Formula	Symmetry	Theory	Result
ZrMnO3	#161	r²SCAN+U	1D u_rms(Mn) at 298 K 0.081 Å; 1D u_rms(Zr) at 298 K 0.062 Å; 1D u_rms(O) at 298 K 0.080 Å
CaSrO2	#141	r2SCAN	1D u_rms(Sr) at 298 K 0.072 Å; 1D u_rms(Ca) at 298 K 0.079 Å; 1D u_rms(O) at 298 K 0.086 Å
AlMgON	#29	r2SCAN	1D u_rms(Mg) at 298 K 0.071 Å; 1D u_rms(Al) at 298 K 0.059 Å; 1D u_rms(O) at 298 K 0.070 Å; 1D u_rms(N) at 298 K 0.064 Å
Mg6CrS8	Fm-3m	r2SCAN	1D u_rms(Mg) at 298 K 0.103 Å; 1D u_rms(Cr) at 298 K 0.141 Å; 1D u_rms(S) at 298 K 0.091 Å
GdK2F5	#62	r2SCAN	1D u_rms(K) at 298 K 0.126 Å; 1D u_rms(Gd) at 298 K 0.092 Å; 1D u_rms(F) at 298 K 0.126 Å
Cu11V6O26	P-1	r2SCAN	1D u_rms(Cu) at 298 K 0.092 Å; 1D u_rms(V) at 298 K 0.072 Å; 1D u_rms(O) at 298 K 0.093 Å
Mo2Ca3Si3O12	#230	r²SCAN+U	1D u_rms(Ca) at 298 K 0.078 Å; 1D u_rms(Mo) at 298 K 0.057 Å; 1D u_rms(Si) at 298 K 0.059 Å; 1D u_rms(O) at 298 K 0.074 Å
NiCoNb4	#97	r2SCAN	1D u_rms(Nb) at 298 K 0.072 Å; 1D u_rms(Co) at 298 K 0.070 Å; 1D u_rms(Ni) at 298 K 0.068 Å
CaSrBa2S4	#10	r²SCAN+rVV10	1D u_rms(Ba) at 298 K 0.094 Å; 1D u_rms(Sr) at 298 K 0.091 Å; 1D u_rms(Ca) at 298 K 0.101 Å; 1D u_rms(S) at 298 K 0.097 Å
stannite Cu2CdSiTe4	I-42m	r²SCAN+rVV10	1D u_rms(Cu) at 298 K 0.133 Å; 1D u_rms(Cd) at 298 K 0.134 Å; 1D u_rms(Si) at 298 K 0.100 Å; 1D u_rms(Te) at 298 K 0.107 Å
La4Ga2O9	P21/c	r2SCAN	1D u_rms(La) at 298 K 0.074 Å; 1D u_rms(Ga) at 298 K 0.071 Å; 1D u_rms(O) at 298 K 0.097 Å
Cs2S2O6	#186	r2SCAN	1D u_rms(Cs) at 298 K 0.175 Å; 1D u_rms(S) at 298 K 0.154 Å; 1D u_rms(O) at 298 K 0.191 Å
Ba2LaRuO6	C2/m	r2SCAN	1D u_rms(Ba) at 298 K 0.100 Å; 1D u_rms(La) at 298 K 0.070 Å; 1D u_rms(Ru) at 298 K 0.059 Å; 1D u_rms(O) at 298 K 0.115 Å
4Hc-TaSe2	-	r²SCAN+rVV10	1D u_rms(Ta) at 298 K 0.077 Å; 1D u_rms(Se) at 298 K 0.082 Å
Ag3Pt	#221	r2SCAN	1D u_rms(Pt) at 298 K 0.085 Å; 1D u_rms(Ag) at 298 K 0.087 Å
phase A (Mg7Si2O14H6)	-	r2SCAN	1D u_rms(Mg) at 298 K 0.075 Å; 1D u_rms(H) at 298 K 0.142 Å; 1D u_rms(Si) at 298 K 0.060 Å; 1D u_rms(O) at 298 K 0.077 Å
Mn2GeSe4	#121	r²SCAN+rVV10	1D u_rms(Mn) at 298 K 0.132 Å; 1D u_rms(Ge) at 298 K 0.116 Å; 1D u_rms(Se) at 298 K 0.127 Å
eta-Co2Mo4C	-	r2SCAN	1D u_rms(Mo) at 298 K 0.060 Å; 1D u_rms(Co) at 298 K 0.064 Å; 1D u_rms(C) at 298 K 0.064 Å
La2O2Te	P63/mmc	r2SCAN	1D u_rms(La) at 298 K 0.073 Å; 1D u_rms(O) at 298 K 0.091 Å; 1D u_rms(Te) at 298 K 0.083 Å
AlNb6Te	#200	r2SCAN	1D u_rms(Nb) at 298 K 0.067 Å; 1D u_rms(Al) at 298 K 0.075 Å; 1D u_rms(Te) at 298 K 0.066 Å
SnHgCu2Se3S	#8	r2SCAN	1D u_rms(Cu) at 298 K 0.143 Å; 1D u_rms(Hg) at 298 K 0.156 Å; 1D u_rms(Sn) at 298 K 0.106 Å; 1D u_rms(Se) at 298 K 0.112 Å; 1D u_rms(S) at 298 K 0.112 Å
GaInBaF6	#156	r2SCAN	1D u_rms(Ba) at 298 K 0.118 Å; 1D u_rms(In) at 298 K 0.144 Å; 1D u_rms(Ga) at 298 K 0.098 Å; 1D u_rms(F) at 298 K 0.139 Å
Ba3P3N7	#13	r2SCAN	1D u_rms(Ba) at 298 K 0.083 Å; 1D u_rms(P) at 298 K 0.062 Å; 1D u_rms(N) at 298 K 0.079 Å
C14 Laves phase Re2Ho	-	r2SCAN	1D u_rms(Ho) at 298 K 0.067 Å; 1D u_rms(Re) at 298 K 0.064 Å